Simulation summary

Crystal & System & Functional & Remark & TS Ir···O distance (bond cleavage) [Å] & d$_{TS}$(O-H), forming bond [Å] & Magnitude of the imaginary frequency at the transition state in the rigid-slab approximation [1/cm] & q$_{Bader}$(ads) at the TS [e] & Zero-point vibrational energy correction to the forward reaction barrier [eV] \\
\hline
reaction Ir(hfac)(CO)2* + H* → Ir(CO)2* + Hhfac* on Ir(100) & Hhfac: hexafluoroacetylacetone (enol), hfac: hexafluoroacetylacetonate & rev-vdW-DF2 & the saddle is only one stage's, and another may be higher; the barrier may be too low, as DFT didn't follow the whole path; DFT didn't follow the whole path & 3.22 & 0.98 & 16 & -0.68 & 0.09 \\